OH-terminated amorphous SiO2 (4.1 OH nm⁻²), reaction O-H* + Hf(MeCp)2Me2 → O-Hf(MeCp)2Me* + CH4 (Hf(MeCp)2Me2 = dimethylbis(methylcyclopentadienyl)hafnium), cell footprint 1.45 nm², gas pressure set to 10 Pa by transition-state theory on ωB97M-V//r²SCAN+rVV10 (remark: r2SCAN+rVV10 missed its lab check on sticking probabilities; one patch of a glass that a learned potential made; the slab has a lower form) -> Arrhenius activation energy E_a with the adsorbed state as initial state, T = 250 °C 0.58 eV, log k (base 10, k in s⁻¹) for the surface reaction from the adsorbed state at 250 °C 5.5, log10 of the reverse rate constant in s⁻¹ at 250 °C -11.8, log10 of the reaction probability per impingement at T = 250 °C -2.2
amorphous Si3N4 with 4.3 NH2 and 4.3 NH per nm², reaction N-H* + Ru(EtCp)2 → N-Ru(EtCp)* + EtCpH (Ru(EtCp)2 = bis(ethylcyclopentadienyl)ruthenium) at a full inhibitor layer of acetic acid (bound by AcOH + NH2* → C2H3O2* + NH3; 4.3 per nm²), 1.16 nm² cell, gas at 10 Pa by transition-state theory on ωB97M-V//r²SCAN+rVV10 (remark: not checked against measurements; a spectator ligand has slipped on or left its metal; its edge-sharing tetrahedra may be unusually reactive; one patch of a glass that a learned potential made; the slab has a lower form; with estimated vibrations) -> Arrhenius activation energy E_a with the adsorbed state as initial state, T = 250 °C 3.34 eV, log k (base 10, k in s⁻¹) for the surface reaction from the adsorbed state at 250 °C -19.2, log10 of the reverse rate constant in s⁻¹ at 250 °C 4.6, log10 of the reaction probability per impingement at T = 250 °C -29.0